Formula  Space group  Functional  Remark  Result
Fm-3m NdTe(100) on Pm-3m Ni3Si(100)  -  r²SCAN+rVV10  -  work of separation per unit area 2.51 J/m²; smallest cross-interface atomic separation 2.51 Å; contact potential difference V_CPD -1.65 eV
rhombohedral RbLuO₂(0001)/cubic Si(111) heterojunction  -  r²SCAN+rVV10 with HSE06 band edges  -  valence band discontinuity ΔE_v (positive if higher in RbLuO₂) -0.249 eV; conduction band discontinuity ΔE_c (positive if higher in RbLuO₂) 3.80 eV
calcium-ferrite-type CaGa₂O₄  -  r2SCAN  -  net magnetic moment μ 0.00 μB/atom
monoclinic CoGe(001)/hexagonal YCuO₂(101̄0) interface  -  r²SCAN+rVV10  this method failed a lab check: work of separation  work of separation per unit area 1.66 J/m²
Ti2GaGe3  Amm2  r2SCAN  -  work of adhesion W_ad on Ru(0001) (r2SCAN) 3.13 J/m²; W_ad/W_coh with Ru(0001) (r2SCAN) 0.556
R-3m NaTmS2(10-14) on Pnma LaInO3(100)  -  r²SCAN+rVV10  -  work of separation per unit area 1.07 J/m²; smallest cross-interface atomic separation 2.13 Å; potential step due to the interface dipole 0.355 eV
fcc Ag(100) on an orthorhombic Rb₂PtS₂(011) substrate  -  r²SCAN+rVV10 with HSE06 band edges  this method failed a lab check: a barrier's change between two metals on one substrate  E_c − E_F at the interface 1.10 eV; E_F − E_v at the interface 1.31 eV
trigonal MgBr₂(0001)/hexagonal ScAl₃C₃(0001) interface  -  r²SCAN+rVV10  -  work of separation per unit area 0.357 J/m²; smallest cross-interface atomic separation 3.12 Å; potential step due to the interface dipole 0.122 eV
Fd-3m MgSc2S4(100) on Fm-3m MgS(100), fit 2  -  r²SCAN+rVV10  -  work of separation per unit area 0.370 J/m²; smallest cross-interface atomic separation 2.53 Å; potential step due to the interface dipole 1.11 eV
tetragonal SrS₂(112)/hexagonal InGaO₃(0001) heterojunction  -  r²SCAN+rVV10 with HSE06 band edges  -  valence band discontinuity ΔE_v (positive if higher in SrS₂) 2.45 eV; conduction band discontinuity ΔE_c (positive if higher in SrS₂) 1.53 eV
Fm-3m Au(111) on P-421c Pd4Se(100)  -  r²SCAN+rVV10  -  work of separation per unit area 2.97 J/m²; smallest cross-interface atomic separation 2.66 Å; contact potential difference V_CPD 0.372 eV
fcc Ag(110)/perovskite NdScO₃(001) interface  -  r²SCAN+rVV10  this method failed a lab check: work of separation  work of separation per unit area 0.992 J/m²
P4/mmm FePd(101) on P-3m1 MgAl2C2(0001)  -  r²SCAN+rVV10 with HSE06 band edges  this method failed a lab check: a barrier's change between two metals on one substrate  E_c − E_F at the interface 1.51 eV; E_F − E_v at the interface 1.02 eV
bcc W(110) on a MoSi2-type OsAl₂(101) substrate, fit 3  -  r²SCAN+rVV10 with HSE06 band edges  this method failed a lab check: a barrier's change between two metals on one substrate  E_c − E_F at the interface 0.689 eV; E_F − E_v at the interface 0.346 eV
P42/mnm MoO2(101) on P42/mnm Bi2MgO6(101)  -  r²SCAN+rVV10  -  smallest cross-interface atomic separation 1.69 Å; potential step due to the interface dipole -2.25 eV
orthorhombic NbB(111)/cubic InAs(110) interface, fit 2  -  r²SCAN+rVV10  this method failed a lab check: work of separation  work of separation per unit area 1.94 J/m²
PtZr/SiO₂ gate stack  -  r2SCAN  a learned potential made the glass  effective work function (EWF) 3.66 eV; work function of the metal surface exposed by separating the interface 3.44 eV; ideal work of separation with unrelaxed surfaces 1.83 J/m²
Fm-3m BaO(100) on Cmcm InVO4(011)  -  r²SCAN+rVV10  -  work of separation per unit area 0.592 J/m²; smallest cross-interface atomic separation 2.67 Å; potential step due to the interface dipole -1.88 eV
tetragonal BiOBr(001)/cubic Si(100) heterojunction  -  r²SCAN+rVV10 with HSE06 band edges  -  valence band discontinuity ΔE_v (positive if higher in BiOBr) -3.02 eV; conduction band discontinuity ΔE_c (positive if higher in BiOBr) -1.35 eV
fcc Cu(110)/cubic Cu₃TaS₄(110) interface, fit 3  -  r²SCAN+rVV10  this method failed a lab check: work of separation  work of separation per unit area 1.37 J/m²
interface of In₀.₁₈₇₅Al₀.₁₂₅Ga₀.₆₈₇₅As with In₀.₂₅Ga₀.₇₅As₀.₁₂₅P₀.₈₇₅, coherently strained to (001)-oriented GaAs  -  HSE06 + SOC  -  conduction band discontinuity ΔE_c (positive if higher in In₀.₂₅Ga₀.₇₅As₀.₁₂₅P₀.₈₇₅) 0.299 eV; valence band discontinuity ΔE_v (positive if higher in In₀.₁₈₇₅Al₀.₁₂₅Ga₀.₆₈₇₅As) 0.351 eV; computed E_g(In₀.₁₈₇₅Al₀.₁₂₅Ga₀.₆₈₇₅As) 1.23 eV; computed E_g(In₀.₂₅Ga₀.₇₅As₀.₁₂₅P₀.₈₇₅) 1.88 eV
rock-salt KF(100)/antiperovskite K₃OI(100) interface  -  r²SCAN+rVV10  -  work of separation per unit area 0.538 J/m²; smallest cross-interface atomic separation 2.65 Å; potential step due to the interface dipole -0.614 eV
cubic Tl₂PtCl₆(111)/cubic HfO₂(111) interface  -  r²SCAN+rVV10  -  work of separation per unit area 0.452 J/m²; smallest cross-interface atomic separation 3.05 Å; potential step due to the interface dipole -0.508 eV
Ta(110) on top of Sr₂TiO₄(001)  -  r²SCAN+rVV10  this method failed a lab check: a work of adhesion's change between two substrates  interface separation energy 1.55 J/m²; adhesion energy W_ad (capped at twice the metal's surface energy) 1.55 J/m²; contact angle θ 117 degrees
fcc Al(111)/cubic K₂SiF₆(111) interface  -  r²SCAN+rVV10  -  smallest cross-interface atomic separation 3.38 Å; potential step due to the interface dipole 0.602 eV
Sc₄In₂O  #139  r2SCAN  -  theoretical density 4.93 g/cm³; energy relative to the most stable decomposition products 54 meV per atom; cohesive energy per atom 4.65 eV per atom; electronic density of states at the Fermi level N(E_F) 0.19 per eV per atom
Ru(0001) on top of MgF₂(110)  -  r²SCAN+rVV10  -  interface spacing 2.16 Å
I41md NbAs(103) on Fm-3m Au(100), fit 3  -  r²SCAN+rVV10  -  work of separation per unit area 1.97 J/m²; smallest cross-interface atomic separation 2.51 Å; contact potential difference V_CPD -0.231 eV
fcc Ag(100)/sodalite-type Ca₄Al₆O₁₃(100) interface, fit 2  -  r²SCAN+rVV10  this method failed a lab check: work of separation  work of separation per unit area 0.553 J/m²
pyroxene-type BiGaO₃(001)/trigonal Si₃N₄(101̄0) interface  -  r²SCAN+rVV10  -  work of separation per unit area 2.43 J/m²; smallest cross-interface atomic separation 1.62 Å; potential step due to the interface dipole -1.09 eV
Fm-3m TiN(100) on P2/c GdTaO4(010)  -  r²SCAN+rVV10 with HSE06 band edges  this method failed a lab check: a barrier's change between two metals on one substrate; 4f levels left out  E_c − E_F at the interface 0.465 eV; E_F − E_v at the interface 5.14 eV
Ta₄GaC₃  #194  r2SCAN  -  bulk modulus B_0 254 GPa